| Crystal | Space group | Case | Method | Result |
|---|---|---|---|---|
| MoN | Pm-3m | - | PBEsol | net magnetic moment 0.00 μB per atom |
| Ti9Mo6N14 | P63/mcm | (10-12) surface | r²SCAN | work function 3.70 eV |
| NaCu6O8 | Pmn21 | - | r²SCAN | largest atomic moment 0.47 μB; magnetisation 0.07 T; size of the spin polarisation at Fermi level 98 % |
| monoclinic RbYHf2O6 | #14 | - | r2SCAN+rVV10 | shear modulus 55 GPa; Young's modulus 141 GPa |
| orthorhombic CsPt2Te3 | #59 | (100) surface plane | r2SCAN+rVV10 | surface energy 0.32 J/m² |
| Rb8Pd3PtGe4O16 | P-4 | (111) surface | r²SCAN | surface energy 0.42 J/m² |
| hexagonal BSe | #186 | (0001) surface plane | DD-RSH-CAM, as a correction to r2SCAN+rVV10 | ionisation energy by DD-RSH-CAM 5.21 eV; electron affinity by DD-RSH-CAM 2.52 eV |
| monoclinic Ba7Ca8PbO16 | #6 | - | r2SCAN0 | formation energy -2.81 eV per atom |